Simulation summary

- the gas-phase reaction BMe2(OiPr) → BMe2 + OiPr: PBE0-D3(BJ) (remark: not checked against measurements) bond dissociation enthalpy at 298 K 551.3 kJ/mol, reaction entropy at 298 K and 1 bar 189 J/(mol K)
- the gas-phase reaction GaEt3(NH3) → GaEt3 + NH3: ωB97M(2)//PBE0-D3(BJ) (remark: this method missed its lab check) bond dissociation enthalpy at 298 K 68.0 kJ/mol
- the gas-phase reaction Cu(nacnac)(NCMe) → Cu(nacnac) + MeCN, NCMe: acetonitrile, nacnac: N,N'-dimethyl-2,4-pentanediiminato: ωB97M-V//PBE0-D3(BJ) (remark: this method missed its lab check) bond dissociation enthalpy at 298 K 72.2 kJ/mol, Gibbs energy of reaction at 298 K and 1 bar 34 kJ/mol, Gibbs energy of reaction at 500 K and 1 bar 6 kJ/mol, Gibbs energy of reaction at 700 K and 1 bar -23 kJ/mol
- gas-phase reaction ZrCl2(OiPr)2 → ZrCl(OiPr)2 + Cl: PBE0-D3(BJ) (remark: not checked against measurements) bond dissociation enthalpy at 298 K 494.5 kJ/mol, reaction entropy at 298 K and 1 bar 138 J/(mol K)
- gas-phase reaction PtF6 → PtF5 + F: ωB97M-V//PBE0-D3(BJ) (remark: not checked against measurements; the functionals disagree widely; spin-orbit coupling is treated only roughly) bond dissociation enthalpy at 298 K 183.4 kJ/mol, Gibbs energy of reaction at 298 K and 1 bar 133 kJ/mol, Gibbs energy of reaction at 500 K and 1 bar 99 kJ/mol, Gibbs energy of reaction at 700 K and 1 bar 66 kJ/mol
- gas-phase reaction SiMe3Cl → SiMe2Cl + Me: ωB97M-V//PBE0-D3(BJ) bond dissociation enthalpy at 298 K 397.7 kJ/mol, Gibbs energy of reaction at 298 K and 1 bar 346 kJ/mol, Gibbs energy of reaction at 500 K and 1 bar 311 kJ/mol, Gibbs energy of reaction at 700 K and 1 bar 276 kJ/mol
- gas-phase reaction YCp2Ph → YCp2 + Ph: CCSD(T)//PBE0-D3(BJ) (remark: not checked against measurements; the program warned about an electronic state) bond dissociation enthalpy at 298 K 349.6 kJ/mol
- the gas-phase reaction InMe2(dmae) → InMe2 + dmae, dmae: 2-dimethylaminoethoxo: ωB97M-V//PBE0-D3(BJ) (remark: not checked against measurements) bond dissociation enthalpy at 298 K 397.8 kJ/mol, Gibbs energy of reaction at 298 K and 1 bar 336 kJ/mol, Gibbs energy of reaction at 500 K and 1 bar 292 kJ/mol, Gibbs energy of reaction at 700 K and 1 bar 250 kJ/mol
- gas-phase reaction Sc(iPr)Cl2 → ScCl2 + iPr: CCSD(T)//PBE0-D3(BJ) (remark: not checked against measurements) bond dissociation enthalpy at 298 K 274.0 kJ/mol
- gas-phase reaction VO(OtBu)3 → VO(OtBu)2 + OtBu: CCSD(T)//PBE0-D3(BJ) (remark: not checked against measurements) bond dissociation enthalpy at 298 K 390.2 kJ/mol
- gas-phase reaction B(iBu)3 → B(iBu)2 + iBu: ωB97M(2)//PBE0-D3(BJ) (remark: not checked against measurements) bond dissociation enthalpy at 298 K 421.4 kJ/mol
- the gas-phase reaction InBr3(PMe3) → InBr3 + PMe3: r²SCAN-D4//PBE0-D3(BJ) (remark: this method missed its lab check) bond dissociation enthalpy at 298 K 138.4 kJ/mol
- gas-phase reaction RhCp(CO)(PMe3) → RhCp(PMe3) + CO: r²SCAN-D4//PBE0-D3(BJ) (remark: not checked against measurements; a ground state's spin is unsure) bond dissociation enthalpy at 298 K 276.6 kJ/mol
- gas-phase reaction SbMe2(nPr) → SbMe2 + nPr: PBE0-D3(BJ) bond dissociation enthalpy at 298 K 229.0 kJ/mol, reaction entropy at 298 K and 1 bar 183 J/(mol K)
- gas-phase reaction HfCp(NEtMe)3 → HfCp(NEtMe)2 + NEtMe: PBE0-D3(BJ) (remark: not checked against measurements) bond dissociation enthalpy at 298 K 356.4 kJ/mol, reaction entropy at 298 K and 1 bar 210 J/(mol K)
- the gas-phase reaction WO(OtBu)4 → WO(OtBu)3 + OtBu: r²SCAN-D4//PBE0-D3(BJ) (remark: not checked against measurements) bond dissociation enthalpy at 298 K 351.4 kJ/mol